Calculated properties

formula; case; theory; remark; result
an interstitial O2 molecule in amorphous In-Ga-Zn oxide (In:Ga:Zn = 1:1:2); at a site beside a void where it rests at charge 0 as a triplet O2 molecule, with O bonded to no metal, and O bonded to Zn at 2.36 Å, Zn at 2.44 Å; r2SCAN; "a learned potential made the glass; not checked against measurements, and a related check on crystals missed; one site in one model"; correlation energy U -0.12 eV
interstitial H atom in the vicinity of the a-Al2O3/a-InGaZnO4 interface; depth of 2.1 Å in amorphous InGaZnO4 from interface 1, 1 O neighbor(s) in charge state +1, 1 Zn neighbor(s) in charge state -1; TASK; "one site in one model; the same calculation in HSE06 missed its lab check"; effective electron correlation energy, U_eff, of the defect in charge state 0 -4.60 eV
self-trapped holes (a peroxide at charge +2) in amorphous InGaZnO4 (cooled at 3 K/ps); on atoms within a few Å of an O site at the top of the valence band, originally bonded to Ga at 1.82 Å, Zn at 1.89 Å, Zn at 1.90 Å; HSE06 (relaxed in HSE06); "a learned potential made the glass; not checked against measurements, and a related check on crystals missed; one site in one model; includes a lasting rearrangement of the glass"; correlation energy U -0.53 eV
N_O in amorphous In-Ga-Zn-O (In:Ga:Zn = 2:1:3); at an O site with original bond lengths of 1.88 and 1.92 Å (Zn–O) and 2.04 Å (In–O); HSE06 (relaxed in HSE06); "a learned potential made the glass; not checked against measurements, and a related check on crystals missed; one site in one model; includes a lasting rearrangement of the glass"; correlation energy U -0.30 eV
self-trapped holes (peroxide, charge state +2) in amorphous In-Ga-O (In:Ga = 1:2); on atoms up to a few Å from a valence-band-edge O atom initially bound to In (2.02 Å), In (2.08 Å) and In (2.12 Å); HSE06; "a learned potential made the glass; not checked against measurements, and a related check on crystals missed; a single hole may be bound too weakly; one site in one model"; correlation energy U -0.97 eV
SiO2/4H-SiC(11-20) interface with one nearby C atom replaced by Si; 0.3 Å into the 4H-SiC from interface 2, at a site bonded to 1 O + 3 Si; HSE06; "one site in one model; includes a wider rearrangement of the stack; its depth differs with its charge; this method missed its lab check"; "effective electron correlation energy, U_eff, of the defect in charge state +1 0.13 eV; effective electron correlation energy, U_eff, of the defect in charge state 0 2.68 eV; effective electron correlation energy, U_eff, of the defect in charge state -1 -1.15 eV"
interstitial H near the interface of monoclinic HfO2(001) on amorphous SiO2; 2.3 Å into the monoclinic HfO2 from interface 2, bonded to 1 O at charge +1, bonded to 2 Hf at charge -1; TASK; "one site in one model; its depth differs with its charge; the same calculation in HSE06 missed its lab check"; effective electron correlation energy, U_eff, of the defect in charge state 0 -4.47 eV
interstitial O2 molecule in a-InGaO with In:Ga = 2:1; void-adjacent site where it sits as triplet O2 in charge state 0, one O not bonded to any metal, the other bonded to In at 2.62 Å; r2SCAN; "a learned potential made the glass; not checked against measurements, and a related check on crystals missed; one site in one model"; correlation energy U -0.07 eV
missing nitrogen atom near the interface of Al0.5Ga0.5N coherently grown on GaN(0001); interface 2: N-polar GaN(000-1) against Al0.5Ga0.5N, site 6.2 Å into GaN with 4 Ga neighbours; r2SCAN; "one site in one model; the same calculation in HSE06 missed its lab check"; "effective electron correlation energy, U_eff, of the defect in charge state +2 -0.03 eV; effective electron correlation energy, U_eff, of the defect in charge state +1 2.57 eV; effective electron correlation energy, U_eff, of the defect in charge state 0 0.15 eV"
a Si dangling bond (backed by three O) near the interface of SiO2 on Si(111) (model 2); 1.2 Å into the amorphous SiO2 from interface 1; r2SCAN; "one site in one model; a nearby site is lower; a lower state of another sort isn't counted; the same calculation in HSE06 missed its lab check"; effective electron correlation energy, U_eff, of the defect in charge state 0 1.34 eV
self-trapped holes (peroxide, charge state +2) in amorphous In-Ga-O (In:Ga = 1:5); localized within a few Å of an O site at the valence band maximum, originally coordinated by two Ga (1.82, 2.07 Å) and one In (2.08 Å); HSE06; "a learned potential made the glass; not checked against measurements, and a related check on crystals missed; a single hole may be bound too weakly; one site in one model; a lower form of another sort isn't counted"; correlation energy U -0.18 eV
interstitial oxygen in amorphous indium gallium zinc oxide (In:Ga:Zn = 2:1:1); site with a peroxide configuration at q = 0, O–Ga = 2.09 Å and O–In = 2.29 Å on one O, O–In = 2.18 and 2.19 Å on the other; HISS; "a learned potential made the glass; not checked against measurements, and a related check on crystals missed; a single hole may be bound too weakly; one site in one model"; correlation energy U -0.65 eV